| Compound | Symmetry | Case | Theory | Remark | Result |
|---|---|---|---|---|---|
| RhCoP | P4/nmm | - | DFT (PBEsol) | - | enthalpy of formation -0.73 eV per atom |
| SrAuF4 | I4/mcm | neutral vacant Sr site (VSr), 24-atom cell, chemical potentials of the pure elements | optB88-vdW | doubtful: it includes the strain energy of another functional's geometry | formation energy 10.14 eV |
| Zr2TiMo3N6 | P312 | neutral vacant Zr site (VZr) (site 2 of 2), calculated in a cell of 36 atoms | r2SCAN meta-GGA | - | DOS within ~0.4 eV of E_F 0.382 states/eV per atom |
| SrMgGe3 | Cmcm | (001) surface, d_slab = 4.0 Å | TASK | doubtful | DOS within ~0.2 eV of E_F 0.365 states/eV per atom |
| HfTa2Ge2 | P4/mbm | - | PET-MAD-S 1.6 (machine-learned potential) | - | mean atomic volume 17.1 A^3/atom |
| Mg2Cd3S5 | I-4m2 | (100) surface, 4.1 Å film | SOGGA | doubtful: it includes the strain energy of another functional's geometry | E_surf 0.43 J/m^2 |
| D022 VAl3 | - | Zn atom occupying a vanadium lattice site (Zn_V), 1 of 9 replaced | r2SCAN meta-GGA | - | DOS within ~0.4 eV of E_F 0.282 states/eV per atom |
| YZnSn | P63/mmc | Ca atom occupying an Y lattice site (CaY) (next to 6 Zn), 1 of 12 replaced | HSE06 hybrid DFT | doubtful | substitutional energy 0.65 eV |
| Pd7Te | Fm-3m | neutral vacant Te site (VTe), calculated in a cell of 32 atoms | optB86b-vdW | - | DOS within ~0.4 eV of E_F 1.325 states/eV per atom |
| Ti2V2W3 | R-3m | neutral vanadium-on-W antisite defect (8-fold site), 28-atom cell, chemical potentials of the pure elements | r2SCAN meta-GGA | - | formation energy 0.24 eV |
| Sc3BC3 | - | (110) slab, film thickness ~12 Å, plane indexed on the ordered lattice | HSE06 hybrid DFT | - | WF 3.81 eV |
| rhombohedral Ni3C | - | S atom occupying a C lattice site (SC), 1 of 8 replaced | DFT-LDA | doubtful: it includes the strain energy of another functional's geometry | substitutional energy 0.00 eV |